aqueous conversion of [Mo(C2H5O7P2)(OH)(H2O)3]⁻ (octahedral, quartet, ligand bound by 2 phosphoryl O, protonated at alcohol O and phosphoryl O) to [Mo(C2H4O7P2)(H2O)4]⁻ (octahedral, quartet, ligand bound by 2 phosphoryl O, protonated at alcohol O), balanced by liquid water; ligand, in any protonation state: 1-hydroxyethane-1,1-diphosphonate / ωB97M-V/SMD//B3LYP-D4 with no outer waters (remark: not checked against measurements) / ΔG°(25 °C) 5.5 kJ mol⁻¹
the aqueous conversion of [Zr(C6H5O7)(OH)2(H2O)2]⁻ (capped octahedral, singlet, ligand bound by 1 alcohol O and 2 carboxyl O, protonated at carboxyl O) to [Zr(C6H6O7)(OH)3]⁻ (octahedral, singlet, ligand bound by 1 alcohol OH and 2 carboxyl O, protonated at carboxyl O and coordinated alcohol O), balanced by liquid water; ligand, in any protonation state: citrate / LC-ωPBE-D3(BJ)/SMD//B3LYP-D4 with no outer waters (remark: not checked against measurements) / ΔG°(25 °C) -4.5 kJ mol⁻¹
aqueous conversion of [Sb(C2H4NO2)2(OH)(H2O)] (distorted pentagonal pyramidal, singlet, ligand bound by 2 amine N and 2 carboxyl O) to [Sb(C2H4NO2)2(OH)] (square pyramidal, singlet, ligand bound by 2 amine N and 2 carboxyl O), balanced by liquid water; ligand, in any protonation state: glycinate / ωB97M-V/SMD//B3LYP-D4 with no outer waters (remark: not checked against measurements) / ΔG°(25 °C) -7.5 kJ mol⁻¹
aqueous conversion of [Ba(C2H3O2)(H2O)8]⁺ (tricapped trigonal prismatic, singlet, ligand bound by 1 carboxyl O) to [Ba(C2H3O2)(H2O)7]⁺ (tricapped trigonal prismatic, singlet, ligand bound by 2 carboxyl O), balanced by liquid water; ligand, in any protonation state: acetate / r2SCAN-D4/SMD//B3LYP-D4 with no outer waters (remark: not checked against measurements) / ΔG°(25 °C) -2.6 kJ mol⁻¹
aqueous conversion of [Sc(C6H4O2)(H2O)4]⁺ (octahedral, singlet, ligand bound by 2 phenolic O) to [Sc(C6H5O2)(OH)(H2O)3]⁺ (octahedral, singlet, ligand bound by 1 phenolic O and 1 phenolic OH, protonated at coordinated phenolic O), balanced by liquid water; ligand, in any protonation state: catecholate / PBE0-D3(BJ)/SMD//B3LYP-D4 with no outer waters (remark: not checked against measurements) / ΔG°(25 °C) 16.8 kJ mol⁻¹
aqueous conversion of [ScCl2(OH)(H2O)3] (distorted octahedral, singlet) to [ScCl2(OH)(H2O)4] (pentagonal bipyramidal, singlet), balanced by liquid water / PBE0-D3(BJ)/SMD//B3LYP-D4 with no outer waters (remark: not checked against measurements) / ΔG°(25 °C) 32.5 kJ mol⁻¹
aqueous conversion of [Mn(C6H6O7)(H2O)3] (octahedral, sextet, ligand bound by 1 alcohol OH and 2 carboxyl O, protonated at carboxyl O and coordinated alcohol O) to [Mn(C6H6O7)(H2O)5] (octahedral, sextet, ligand bound by 1 carboxyl O, protonated at alcohol O and carboxyl O), balanced by liquid water; ligand, in any protonation state: citrate / r2SCAN-D4/SMD//B3LYP-D4 with no outer waters (remark: not checked against measurements) / ΔG°(25 °C) 7.9 kJ mol⁻¹
aqueous conversion of [Y(C6H6O7)(H2O)5]⁺ (square antiprismatic, singlet, ligand bound by 1 alcohol OH and 2 carboxyl O, protonated at carboxyl O and coordinated alcohol O) to [Y(C6H6O7)(H2O)4]⁺ (capped trigonal prismatic, singlet, ligand bound by 1 alcohol OH and 2 carboxyl O, protonated at carboxyl O and coordinated alcohol O), balanced by liquid water; ligand, in any protonation state: citrate / ωB97M-V/SMD//B3LYP-D4 with no outer waters (remark: not checked against measurements) / ΔG°(25 °C) 15.1 kJ mol⁻¹
aqueous conversion of [Bi(NH2OH)2(H2O)6]³⁺ (distorted dodecahedral, singlet, ligand bound by 2 O on N, protonated at amine N ×2) to [Bi(NH2OH)2(H2O)5]³⁺ (capped trigonal prismatic, singlet, ligand bound by 2 O on N, protonated at amine N ×2), balanced by liquid water; ligand, in any protonation state: hydroxylamine / LC-ωPBE-D3(BJ)/SMD//B3LYP-D4 with no outer waters (remark: not checked against measurements) / ΔG°(25 °C) -9.0 kJ mol⁻¹
the aqueous conversion of [TeF3(OH)] (seesaw, singlet) to [TeF3(OH)(H2O)2] (pentagonal pyramidal, singlet), balanced by liquid water / r2SCAN-D4/SMD//B3LYP-D4 with no outer waters (remark: not checked against measurements) / ΔG°(25 °C) 17.6 kJ mol⁻¹
the aqueous conversion of [Ni(NH2OH)(OH)(H2O)4]⁺ (octahedral, triplet, ligand bound by 1 amine N, protonated at O on N) to [Ni(NH2OH)(OH)(H2O)4]⁺ (octahedral, triplet, ligand bound by 1 O on N, protonated at amine N), ligand, in any protonation state: hydroxylamine / ωB97M-V/SMD//B3LYP-D4 with no outer waters (remark: not checked against measurements) / ΔG°(25 °C) 22.2 kJ mol⁻¹
aqueous conversion of [Ce(C6H8N3O2)(H2O)7]²⁺ (tricapped trigonal prismatic, doublet, ligand bound by 1 amine N and 1 carboxyl O, protonated at ring N) to [Ce(C6H8N3O2)(H2O)6]²⁺ (tricapped trigonal prismatic, doublet, ligand bound by 1 amine N, 1 carboxyl O and 1 ring N, protonated at ring N), balanced by liquid water; ligand, in any protonation state: L-histidinate / PBE0-D3(BJ)/SMD//B3LYP-D4 with no outer waters (remark: not checked against measurements) / ΔG°(25 °C) -5.9 kJ mol⁻¹